Calculated properties

EV93 gives Cu substituting for Ag in YAgAl4Ge2 (R-3m) (1 in 4) a density of states within about 0.4 eV of the Fermi level of 0.229 states/eV per atom.
DFT-HSE06 gives tetragonal AsCsMn (P4/nmm) (remark: doubtful: the cell's symmetry or starting geometry may have kept it from a lower structure) a density of states within about 0.4 eV of the Fermi level of 0.259 states/eV per atom.
r2SCAN+SOC predicts that trigonal Bi2PtSc6 (P31m) has a density of states within about 0.4 eV of the Fermi level of 1.096 states/eV per atom.
r2SCAN+rVV10 predicts that a cobalt atom occupying a rhodium lattice site (14-fold site) in tetragonal Al4NiRh3 (P4/mmm) (substituted fraction x = 1/12) has a density of states within about 0.4 eV of the Fermi level of 0.359 states/eV per atom.
DFT (LDA) predicts that H substituting for N in MoN (P3m1) (1 in 18) has a density of states within about 0.4 eV of the Fermi level of 0.489 states/eV per atom.
r2SCAN+SOC gives hexagonal AsCuZn (P6_3mc) a density of states within about 0.4 eV of the Fermi level of 0.073 states/eV per atom.
DFT-r2SCAN gives hexagonal Te2Ti6Zn (P-62m) a density of states within about 0.4 eV of the Fermi level of 0.783 states/eV per atom.
DFT-r2SCAN predicts that the neutral nickel vacancy (next to 4 Ga and 8 Ni) in tetragonal FeGaNi6 (P4/mmm) (32-atom supercell) has a density of states within about 0.4 eV of the Fermi level of 0.575 states/eV per atom, a spin polarisation near the Fermi level of -44.66 %, a net spin moment of the cell of 24.92 μB and a largest spin moment on one atom of 3.204 μB.
DFT-r2SCAN gives the neutral aluminum vacancy (site 5 of 5) in triclinic Al9Mo2Ni (P1) (36-atom supercell) (remark: doubtful: the average over energy may be far from the value at the Fermi level itself, and can even change the other way) a density of states within about 0.4 eV of the Fermi level of 0.528 states/eV per atom.
DFT-r2SCAN gives a copper atom occupying a palladium lattice site in cubic InMgNiPd (F-43m) (25% Cu-doped) a density of states within about 0.4 eV of the Fermi level of 0.465 states/eV per atom.
DFT-r2SCAN gives Ge substituting for B in Ba2AgB2O6 (C2/m) (1 in 6) (remark: doubtful: the average over energy may be far from the value at the Fermi level itself, and can even change the other way) a density of states within about 0.4 eV of the Fermi level of 0.126 states/eV per atom.
DFT-HSE06 predicts that neutral antisite arsenic on the copper sublattice in hexagonal As2CuPdSr2 (P-6m2) (24-atom supercell) (remark: doubtful) has a density of states within about 0.4 eV of the Fermi level of 0.134 states/eV per atom.
BLYP predicts that a neutral Pd-on-Sn antisite (site 2 of 3) in Sr2PdCu3Sn4 (P-4m2) (30-atom cell) has a density of states within about 0.4 eV of the Fermi level of 0.440 states/eV per atom.
WC gives trigonal AlAu2MgZn (P3m1) a density of states within about 0.4 eV of the Fermi level of 0.245 states/eV per atom.
DFT-PBEsol gives a rhodium substitutional in fcc copper (substituted fraction x = 1/27) (remark: doubtful) a density of states within about 0.4 eV of the Fermi level of 0.299 states/eV per atom.
r2SCAN+SOC predicts that the neutral strontium vacancy in tetragonal Al6SrZn2 (P4/mmm) (36-atom supercell) has a density of states within about 0.4 eV of the Fermi level of 0.393 states/eV per atom.
DFT-PBEsol gives Hg substituting for In in MgLa3Pt2AuIn2 (Amm2) (1 in 8) a density of states within about 0.4 eV of the Fermi level of 0.640 states/eV per atom.
DFT-HSE06 predicts that the neutral cobalt vacancy in tetragonal CCoLa2Mg (P4/mmm) (30-atom supercell) has a density of states within about 0.4 eV of the Fermi level of 0.545 states/eV per atom.
DFT-PBEsol gives orthorhombic Au3BiIn2 (Cmcm) a density of states within about 0.4 eV of the Fermi level of 0.385 states/eV per atom.
DFT-PBEsol predicts that orthorhombic In4IrPtSc2 (Amm2) has a density of states within about 0.4 eV of the Fermi level of 0.454 states/eV per atom.
DFT (LDA) predicts that the neutral thallium vacancy in monoclinic Fe3S4Tl2 (C2/m) (36-atom supercell) has a density of states within about 0.4 eV of the Fermi level of 1.011 states/eV per atom, a spin polarisation near the Fermi level of -3.43 %, a net spin moment of the cell of 26.66 μB and a largest spin moment on one atom of 2.208 μB.
DFT-HSE06 predicts that a gallium atom occupying a germanium lattice site in tetragonal Cu6Ge2Y (P4/mmm) (substituted fraction x = 1/8) has a density of states within about 0.4 eV of the Fermi level of 0.257 states/eV per atom.
DFT-r2SCAN predicts that V substituting for Ta (site 3 of 3) in ZrTa5Al2C4 (P-3m1) (1 in 20) has a density of states within about 0.4 eV of the Fermi level of 0.271 states/eV per atom.
DFT (LDA) predicts that a ruthenium atom occupying a magnesium lattice site in spinel MgO4V2 (substituted fraction x = 1/4) (remark: not the ground state; doubtful) has a density of states within about 0.4 eV of the Fermi level of 0.750 states/eV per atom, a spin polarisation near the Fermi level of 63.43 %, a net spin moment of the cell of 10.95 μB and a largest spin moment on one atom of 2.030 μB.